Computed values

Cd$_2$Ge$_2$AsP$_3$ (C2, monoclinic) by r²SCAN (remark: signs depend on the cell's orientation) → piezoelectric strain tensor component d$_{34}$ 0.4 pC/N, piezoelectric strain tensor component d$_{36}$ 1.9 pC/N
manganese iron tungsten oxide Mn$_2$FeWO$_6$ (P1, triclinic) by r2SCAN+U and HSE06 (remark: signs depend on the cell's orientation) → piezoelectric strain tensor component d$_{21}$ 3.4 pC/N, piezoelectric strain tensor component d$_{22}$ -3.5 pC/N, piezoelectric strain tensor component d$_{23}$ 1.2 pC/N, piezoelectric strain tensor component d$_{24}$ -10.4 pC/N, piezoelectric strain tensor component d$_{25}$ -5.4 pC/N, piezoelectric strain tensor component d$_{26}$ 3.7 pC/N
monoclinic NiLaTeO6 (C2, No. 5) by r2SCAN+U and HSE06 (remark: signs depend on the cell's orientation) → piezoelectric strain tensor component d$_{14}$ -10.4 pC/N, piezoelectric strain tensor component d$_{16}$ -16.3 pC/N, piezoelectric strain tensor component d$_{21}$ -5.4 pC/N, piezoelectric strain tensor component d$_{22}$ 5.1 pC/N, piezoelectric strain tensor component d$_{23}$ 2.1 pC/N, piezoelectric strain tensor component d$_{25}$ 9.9 pC/N
barium gallium aluminum oxide BaGaAlO$_4$ (C2, monoclinic) by r²SCAN (remark: signs depend on the cell's orientation) → piezoelectric strain tensor component d$_{14}$ -4.4 pC/N, piezoelectric strain tensor component d$_{16}$ -15.3 pC/N, piezoelectric strain tensor component d$_{21}$ 1.7 pC/N, piezoelectric strain tensor component d$_{22}$ -10.1 pC/N, piezoelectric strain tensor component d$_{23}$ 2.4 pC/N, piezoelectric strain tensor component d$_{25}$ -6.8 pC/N
Cu$_3$PSe$_2$S$_2$ (Pmn2$_1$, orthorhombic) by r²SCAN (remark: signs depend on the cell's orientation) → piezoelectric strain tensor component d$_{15}$ -2.2 pC/N, piezoelectric strain tensor component d$_{24}$ 1.1 pC/N, piezoelectric strain tensor component d$_{31}$ 0.3 pC/N, piezoelectric strain tensor component d$_{32}$ 1.1 pC/N, piezoelectric strain tensor component d$_{33}$ -1.8 pC/N
La$_3$CuGeSe$_7$ (P6$_3$, hexagonal) by r2SCAN+rVV10 and r2SCAN (remark: signs depend on the cell's orientation) → piezoelectric strain tensor component d$_{14}$ 0.9 pC/N, piezoelectric strain tensor component d$_{15}$ 6.8 pC/N, piezoelectric strain tensor component d$_{31}$ 7.5 pC/N, piezoelectric strain tensor component d$_{33}$ -13.9 pC/N
V$_4$O$_7$F$_5$ (P1, triclinic) by r2SCAN+U and HSE06 (remark: signs depend on the cell's orientation) → piezoelectric strain tensor component d$_{31}$ -16.4 pC/N, piezoelectric strain tensor component d$_{32}$ 0.4 pC/N, piezoelectric strain tensor component d$_{33}$ -16.5 pC/N, piezoelectric strain tensor component d$_{34}$ 1.9 pC/N, piezoelectric strain tensor component d$_{35}$ 8.5 pC/N, piezoelectric strain tensor component d$_{36}$ -1.6 pC/N
rhodium(IV) fluoride (Fdd2, orthorhombic) by PBEsol+U (remark: signs depend on the cell's orientation) → piezoelectric strain tensor component d$_{15}$ -3.8 pC/N, piezoelectric strain tensor component d$_{24}$ -1.0 pC/N, piezoelectric strain tensor component d$_{31}$ -0.2 pC/N, piezoelectric strain tensor component d$_{32}$ 0.8 pC/N, piezoelectric strain tensor component d$_{33}$ -8.3 pC/N
Bi7Ta3O18 (P1) by r²SCAN (remark: signs depend on the cell's orientation) → piezoelectric strain tensor component d$_{31}$ -2.1 pC/N, piezoelectric strain tensor component d$_{32}$ -2.2 pC/N, piezoelectric strain tensor component d$_{33}$ 2.6 pC/N, piezoelectric strain tensor component d$_{34}$ -2.4 pC/N, piezoelectric strain tensor component d$_{35}$ 2.7 pC/N, piezoelectric strain tensor component d$_{36}$ 5.5 pC/N
Zn$_4$TeSe$_2$S (I$\bar{4}$2m, tetragonal) by r²SCAN (remark: signs depend on the cell's orientation) → piezoelectric strain tensor component d$_{14}$ -0.2 pC/N, piezoelectric strain tensor component d$_{36}$ -0.4 pC/N
Ca2Ga2SiO6(OH)2 (I-42m) by r²SCAN (remark: signs depend on the cell's orientation) → piezoelectric strain tensor component d$_{14}$ -4.4 pC/N, piezoelectric strain tensor component d$_{36}$ -2.3 pC/N
TbFe3(BO3)4 (R32) by r2SCAN+U and HSE06 (remark: signs depend on the cell's orientation) → piezoelectric strain tensor component d$_{11}$ -9.0 pC/N, piezoelectric strain tensor component d$_{14}$ 17.3 pC/N
β-selenious anhydride by r2SCAN+rVV10 and r2SCAN (remark: signs depend on the cell's orientation) → piezoelectric strain tensor component d$_{15}$ 55.6 pC/N, piezoelectric strain tensor component d$_{24}$ 21.2 pC/N, piezoelectric strain tensor component d$_{31}$ 2.8 pC/N, piezoelectric strain tensor component d$_{32}$ -13.7 pC/N, piezoelectric strain tensor component d$_{33}$ 36.8 pC/N
CaFeOSe (Cmc2$_1$, orthorhombic) by r2SCAN and HSE06 (remark: signs depend on the cell's orientation) → piezoelectric strain tensor component d$_{15}$ -8.7 pC/N, piezoelectric strain tensor component d$_{24}$ -9.9 pC/N, piezoelectric strain tensor component d$_{31}$ 0.7 pC/N, piezoelectric strain tensor component d$_{32}$ -4.0 pC/N, piezoelectric strain tensor component d$_{33}$ 0.7 pC/N
brownmillerite Sr$_2$MnGaO$_5$ by r2SCAN+U and HSE06 (remark: signs depend on the cell's orientation) → piezoelectric strain tensor component d$_{15}$ 6.5 pC/N, piezoelectric strain tensor component d$_{24}$ 0.7 pC/N, piezoelectric strain tensor component d$_{31}$ 4.8 pC/N, piezoelectric strain tensor component d$_{32}$ -0.9 pC/N, piezoelectric strain tensor component d$_{33}$ -4.3 pC/N
Cs$_2$Mo$_3$O$_9$(TeO$_3$) (P6$_3$, hexagonal) by r²SCAN (remark: signs depend on the cell's orientation) → piezoelectric strain tensor component d$_{14}$ 1.1 pC/N, piezoelectric strain tensor component d$_{15}$ 37.1 pC/N, piezoelectric strain tensor component d$_{31}$ -4.7 pC/N, piezoelectric strain tensor component d$_{33}$ 23.4 pC/N
AgAuCr2Se4 (P-6m2) by r2SCAN and PBEsol+U (remark: signs depend on the cell's orientation) → piezoelectric strain tensor component d$_{22}$ 0.6 pC/N
Ni$_3$Ti$_3$Te$_2$O$_{16}$ (Cm, monoclinic) by r2SCAN+U and HSE06 (remark: signs depend on the cell's orientation) → piezoelectric strain tensor component d$_{31}$ 2.5 pC/N, piezoelectric strain tensor component d$_{32}$ -0.2 pC/N, piezoelectric strain tensor component d$_{33}$ 0.3 pC/N, piezoelectric strain tensor component d$_{35}$ 4.4 pC/N
lithium triniobate (Cm, monoclinic) by r²SCAN (remark: signs depend on the cell's orientation) → piezoelectric strain tensor component d$_{11}$ 1.1 pC/N, piezoelectric strain tensor component d$_{12}$ 5.7 pC/N, piezoelectric strain tensor component d$_{13}$ -7.9 pC/N, piezoelectric strain tensor component d$_{15}$ 17.7 pC/N, piezoelectric strain tensor component d$_{24}$ 9.2 pC/N, piezoelectric strain tensor component d$_{26}$ -5.0 pC/N
NaYNiWO6 (P21) by r2SCAN+U and HSE06 (remark: signs depend on the cell's orientation) → piezoelectric strain tensor component d$_{34}$ 6.8 pC/N, piezoelectric strain tensor component d$_{36}$ 0.0 pC/N
α-LiSiON by r²SCAN (remark: signs depend on the cell's orientation) → piezoelectric strain tensor component d$_{15}$ 0.9 pC/N, piezoelectric strain tensor component d$_{24}$ 2.1 pC/N, piezoelectric strain tensor component d$_{31}$ 0.5 pC/N, piezoelectric strain tensor component d$_{32}$ 2.4 pC/N, piezoelectric strain tensor component d$_{33}$ -4.3 pC/N
calcium gadolinium oxoborate (Cm, monoclinic) by r2SCAN and HSE06 (remark: signs depend on the cell's orientation) → piezoelectric strain tensor component d$_{11}$ 1.9 pC/N, piezoelectric strain tensor component d$_{12}$ 3.2 pC/N, piezoelectric strain tensor component d$_{13}$ -3.5 pC/N, piezoelectric strain tensor component d$_{15}$ 6.1 pC/N, piezoelectric strain tensor component d$_{24}$ 7.9 pC/N, piezoelectric strain tensor component d$_{26}$ 12.0 pC/N
AuSiAs (C2, monoclinic) by r²SCAN (remark: signs depend on the cell's orientation) → piezoelectric strain tensor component d$_{34}$ 1.9 pC/N, piezoelectric strain tensor component d$_{36}$ -10.8 pC/N
silver copper indium telluride AgCu$_3$In$_4$Te$_8$ (P1, triclinic) by r2SCAN+rVV10 and r2SCAN (remark: signs depend on the cell's orientation) → piezoelectric strain tensor component d$_{21}$ 0.0 pC/N, piezoelectric strain tensor component d$_{22}$ 0.0 pC/N, piezoelectric strain tensor component d$_{23}$ 0.1 pC/N, piezoelectric strain tensor component d$_{24}$ 0.0 pC/N, piezoelectric strain tensor component d$_{25}$ -1.3 pC/N, piezoelectric strain tensor component d$_{26}$ 1.2 pC/N